DFT results

tetragonal CoNiZn$_2$ (P4/mmm) / DFT (PBEsol) (remark: without LO-TO splitting) / highest phonon wavenumber at q = 0 (without LO–TO splitting): 274 cm-1
orthorhombic CsMgAgS$_2$ (Cmme), ε$_{biax}$ = +1.5% in the (010) plane / HSE06 hybrid DFT / calculated lowest direct bandgap: 3.389 eV / strain energy: 1.787 meV/atom / mean in-plane normal stress in the tension-positive convention: 0.655 GPa
Zr2V2C3Si (Imm2), on the lattice of Zr2Ta2C3Si / r2SCAN+SOC / density of electronic states g(E) within roughly 0.2 eV on either side of the Fermi level: 0.470 states/eV per atom
Ga2Al3P3As2 (Imm2) / GFN1-xTB (tight binding) / lowest zone-center optical phonon frequency (negative if imaginary): 67.25 cm-1
rhombohedral ScIr$_2$Ga$_4$ (R$\bar{3}$m) / r2SCAN meta-GGA / density of electronic states g(E) within roughly 0.2 eV on either side of the Fermi level: 0.419 states/eV per atom
hexagonal CaLiAl (P$\bar{6}$2m) / rSCAN (remark: doubtful: it includes the strain energy of another functional's geometry) / formation energy: -0.08 eV/atom
rhombohedral In$_2$Ga$_3$As$_2$Sb$_3$ (R3m), +1% (10$\bar{1}$0) biaxial strain, out-of-plane dimension fixed / PET-OMAD-S (machine-learned potential) / lowest zone-center optical phonon frequency (negative if imaginary): 28.71 cm-1
orthorhombic Ba$_2$Pd$_3$P (Pmm2) / PET-OMat-S (machine-learned potential) / bulk elastic modulus: 53 GPa